Calculated properties

Q: What does r2SCAN give for BiTaO4 (P-1) (remark: without LO-TO splitting)?
A: The highest Γ-point phonon frequency is 910 cm^-1.

Task: estimate the r2SCAN result for La₂Zn₂O₅ (Pnma) (remark: without LO-TO splitting).
Answer: highest Γ-point phonon frequency 613 cm^-1

Q: What does r2SCAN give for AgTa₃O₈ (Ibam) (remark: without LO-TO splitting)?
A: The highest Γ-point phonon frequency is 862 cm^-1.

Q: What does r2SCAN give for rhombohedral BiAlO₃ (remark: without LO-TO splitting)?
A: The highest Γ-point phonon frequency is 743 cm^-1.

Task: estimate the r2SCAN result for KZn₄Sb₃O₁₂ (R3) (remark: without LO-TO splitting).
Answer: highest Γ-point phonon frequency 716 cm^-1

Q: What does r2SCAN+U give for O3-NiO₂ (remark: without LO-TO splitting)?
A: The highest Γ-point phonon frequency is 691 cm^-1.

Task: estimate the r2SCAN result for La₃GaO₆ (Cmc2₁) (remark: without LO-TO splitting).
Answer: highest Γ-point phonon frequency 636 cm^-1

Task: estimate the r2SCAN result for Sr₂Al₂O₅ (Ima2) (remark: without LO-TO splitting).
Answer: highest Γ-point phonon frequency 880 cm^-1